DFT results

compound & symmetry & case & functional & remark & energy of formation [eV/atom] \\
\hline
rhombohedral bismuth triiodide & R3̄, rhombohedral & sheet, layer count 1 & LDA & doubtful: it includes the strain energy of another functional's geometry & -0.75 \\